Formula & Case & Functional & Remark & Result \\
\hline
amorphous indium-gallium oxide (1:1 In:Ga) & O atom (bonded to 1 In and 2 Ga; 2.53 Å from the defect) at an O vacancy holding one H (charge -1; as H on metal; the missing O was bonded to 3 In and 1 Ga; nearest metals In at 1.6 Å, Ga at 1.7 Å, In at 2.4 Å, In at 2.4 Å and Ga at 3.6 Å) & LAK on r²SCAN geometries & such values missed their lab check; a learned potential made the glass; metals trap two of the electrons, and in HSE06 such forms are almost never as stable as charge +1 & quadrupole coupling C_Q of ¹⁷O 4.42 MHz \\
baddeleyite-type HfO$_2$ & N at the O position complexed with Ca at the Hf position ($\mathrm{N_{O}}$–$\mathrm{Ca_{Hf}}$), charge +1, spin 1, on the O site with 3 Hf at a mean 2.08 Å, about C1 symmetry, nucleus: Ca with 6 O at 2.14 to 2.43 Å and 1 N at 2.37 Å, part of the defect, 2.37 Å from the atom with the most spin & HSE06 & - & quadrupole coupling eQVzz/h of ⁴³Ca -2.90 MHz; field-gradient asymmetry η 0.29; net spin on the atom (in its Voronoi cell) 0.021 electrons; net p spin on the atom (in its PAW sphere) 0.002 electrons; net d spin on the atom (in its PAW sphere) 0.012 electrons \\
interstitial hydrogen near the interface of an Al$_2$O$_3$ layer on As-terminated GaAs(001) & 7.3 Å into the GaAs from interface 2, the lower As-terminated (001) face of GaAs against Al2O3, bonded to 1 As + 1 Ga at charge +1, bonded to 1 Ga at charge -1 & r²SCAN & one site in one model; a metastable level in HSE06; its depth differs with its charge; the same calculation in HSE06 missed its lab check & transition level above valence band of GaAs (0/-1) 0.44 eV \\
amorphous gallium-zinc oxide (1:5 Ga:Zn) & O atom (bonded to 1 Ga and 3 Zn; 3.07 Å from the defect) at an O vacancy (charge 0; the missing O was bonded to 1 Ga and 3 Zn; nearest metals Zn at 1.5 Å, Zn at 1.6 Å, Zn at 1.6 Å, Ga at 2.6 Å and Zn at 3.2 Å) & r²SCAN & such values missed their lab check; a learned potential made the glass & quadrupole coupling C_Q of ¹⁷O -2.96 MHz; field-gradient asymmetry η 0.35 \\
tetragonal SnO$_2$ (P42/mnm) doped with 5.7×10²⁰ cm⁻³ Se (1.04% of the O sites) & periodic charge-neutral dopants, lattice of the undoped crystal from r2SCAN, site point group m, no spin-orbit coupling & LAK on r²SCAN geometries & not checked against measurements; another form is close in energy, and other methods may prefer it & calculated mean energy of the lowest Se p level in the gap (above the valence band edge) 0.21 eV; calculated bottom of the lowest Se p level in the gap (above the valence band edge) 0.20 eV; calculated top of the lowest Se p level in the gap (above the valence band edge) 0.23 eV; filling of the lowest Se p level in the gap 100 %; share on Se of the lowest Se p level in the gap 25 % \\
the gas-phase ligand exchange Al(CH3)2Cl + Si(CH3)3(N(CH3)2) → Al(N(CH3)2)(CH3)2 + SiCl(CH3)3 & - & transition-state theory with Eckart tunneling on PBE0-D3(BJ)//ωB97X-D3(BJ) & not checked against measurements & log10 of the rate constant in cm³ molecule⁻¹ s⁻¹ (100 °C, high-pressure limit) -22.0; log10 of the rate constant in cm³ molecule⁻¹ s⁻¹ (200 °C, high-pressure limit) -20.9; log10 of the rate constant in cm³ molecule⁻¹ s⁻¹ (300 °C, high-pressure limit) -20.2; log10 of the rate constant in cm³ molecule⁻¹ s⁻¹ (400 °C, high-pressure limit) -19.6 \\
amorphous indium gallium zinc oxide with an atomic ratio of In:Ga:Zn = 1:3:6 & O atom (bonded to 2 Ga and 1 Zn; 2.72 Å from the defect) at an O vacancy holding one H (charge -1; as H on metal; the missing O was bonded to 1 Ga and 3 Zn; nearest metals Ga at 1.8 Å, Zn at 2.0 Å, Zn at 2.0 Å, Zn at 2.6 Å and In at 3.3 Å) & LAK on r²SCAN geometries & such values missed their lab check; a learned potential made the glass; it may ionize in a larger cell; metals trap two of the electrons, and in HSE06 such forms are almost never as stable as charge +1 & quadrupole coupling C_Q of ¹⁷O 4.03 MHz \\
Ge & substitutional P complexed with substitutional As ($\mathrm{P_{Ge}}$–$\mathrm{As_{Ge}}$), overall spin moment 1 μB when the defect charge is +1, 0 μB when it is 0, metastable arrangement when it is 0 & HISS & the pair isn't bound at some charges & mass-weighted displacement ΔQ between the charge states (+1/0) 2.48 amu^½ Å; largest displacement of an atom between the charge states (+1/0) 0.25 Å \\
gas-phase dissociative electron attachment e⁻ + LaPhCl2 → LaPhCl + Cl⁻ & - & ωB97M-V//ωB97X-D3(BJ) & not checked against measurements & thermochemical threshold energy at 0 K 1.83 eV \\
(11-20) face of 4H-SiC, initially bare, after adsorbing 14.9 HCl per square nanometre & surface unit cell of 1.07 nm² & r²SCAN+rVV10 & a rebuilt layer, which a real surface needn't reach & mean Bader charge before the modification (lifted surface Si bonded to 2 Cl of the added atoms) 2.76 e; mean Bader charge after the modification (lifted surface Si bonded to 2 Cl of the added atoms) 2.93 e; mean length of the intact back bonds to C before the modification (lifted surface Si bonded to 2 Cl of the added atoms) 1.772 Å; mean length of the intact back bonds to C after the modification (lifted surface Si bonded to 2 Cl of the added atoms) 1.918 Å \\
diamond (C) & substitutional S complexed with substitutional Mg ($\mathrm{S_{C}}$–$\mathrm{Mg_{C}}$), charge 0, atom: C with 3 C at 1.47 to 1.55 Å and 1 Mg at 1.80 Å, 1.8 Å from the defect & PBEsol ΔSCF on r²SCAN geometries & such values missed their lab check; one k-point can split like atoms by about 0.3 eV & core-level C 1s binding-energy shift (relative to the perfect crystal) -2.70 eV \\
dissociation of adsorbed CH$_3$OH into adsorbed CH$_3$ and OH on the (101) surface of θ-CuAl$_2$, Al/Cu-terminated & - & harmonic transition-state theory on rev-vdW-DF2 & this method missed its lab check on barriers & log10 of the forward rate constant in s⁻¹ (200 °C) 1.5; log10 of the forward rate constant in s⁻¹ (300 °C) 3.5; log10 of the forward rate constant in s⁻¹ (400 °C) 4.9; log10 of the backward rate constant in s⁻¹ (300 °C, per site at unit coverages) -9.5; log10 of the reaction probability per collision from the gas (300 °C) -6.5 \\